{"formula": "C8H4CuN4NiS4", "sg": "P42/mmc", "xc": "r2SCAN+rVV10", "average Bader volume of Cu [Å³]": 11.0, "average Bader volume of Ni [Å³]": 15.5, "average Bader volume of C [Å³]": 9.6, "average Bader volume of N [Å³]": 12.5, "average Bader volume of H [Å³]": 5.8, "average Bader volume of S [Å³]": 26.8}
{"formula": "C13H16N4OS", "sg": "P-1, triclinic", "xc": "hybrid DFT (HSE06)", "calculated band gap [eV]": 3.14}
{"formula": "F9 Mn1 Tl3 Zn2", "sg": "P-3m1, trigonal", "xc": "r2SCAN+U", "formation enthalpy [eV/atom]": -2.44}
{"formula": "La1 O6 Ta1 Te1", "sg": "P-1, triclinic", "xc": "DFT (r2SCAN)", "splitting of the top two valence bands [eV]": 0.06}